First-principles data

r2SCAN gives K in an interstitial position in 4H-carborundum a distance from the K atom to its nearest neighbour, C (charge +1) of 2.19 Å.

r2SCAN predicts that interstitial K in C (Fd-3m) has a distance from the K atom to its nearest neighbour, C (charge +1) of 1.81 Å and a distance from the K atom to its nearest neighbour, C (charge 0) of 1.81 Å.